DFT results

With PET-OMAD-S (machine-learned potential), we obtain for Ge₂HfN₄ (space group No. 6) an atomic volume of 14 Å³ per atom. Calculations on CoFeMn (space group No. 107) (under uniaxial strain of -3% in the [110] direction, other dimensions fixed) with DFT-PBEsol (remark: doubtful) yield an average nearest-neighbour interatomic distance of 2.388 Å, a shortest Co–neighbor distance in the first coordination shell of 2.388 Å and a longest Co–X distance (X = first-shell neighbor) of 2.453 Å.